Simulation summary

Q: What does PBEsol ΔSCF on r2SCAN+rVV10 geometries give for an F atom (bonded to B, and to Al of the surface; one of 2 alike) of intact adsorbed BF3 on bare AlN(10-10) surface (adsorbate coverage of 1.08 per nm²) (remark: not checked against measurements; at best metastable, as a reacted form is lower; a bond of the surface opens)?
A: The F 1s XPS chemical shift referenced to the F atom bonded to B in the free BF3 molecule is -2.78 eV.

Task: estimate the transition-state theory on r2SCAN+rVV10 result for the reaction O-H* + ZrBr4 → O-ZrBr3* + HBr (first ligand exchange) on α-cristobalite SiO2(101) surface with 4.9 single silanol groups/nm² (periodic cell with a 1.63 nm² cross section) (remark: this method missed its lab check on barriers).
Answer: log10 of the barrier-crossing rate in s⁻¹ per vacant site from the gas phase at 200 °C and 1 Torr 3.2, log10 of the barrier-crossing rate in s⁻¹ per vacant site from the gas phase at 300 °C and 1 Torr 2.5, log10 of the barrier-crossing rate in s⁻¹ per vacant site from the gas phase at 400 °C and 1 Torr 2.1, log10 k for the surface reaction of the adsorbed reactant (k in s⁻¹, 100 °C) 3.5, log10 k for the surface reaction of the adsorbed reactant (k in s⁻¹, 200 °C) 5.5 and log10 k for the surface reaction of the adsorbed reactant (k in s⁻¹, 300 °C) 6.7